Calculations on cubic Cu [Fm$\bar{3}$m] with GGA-PBE yield an elastic tensor component C$_{44}$ of 78.05 GPa. Experimentally, it has a C44 of 75.5 GPa. Calculations on trigonal In$_{2}$B$_{5}$AlN$_{8}$ [P3m1] with PET-MAD-S 1.6 (machine-learned potential) yield an elastic tensor component C$_{44}$ of 79.95 GPa.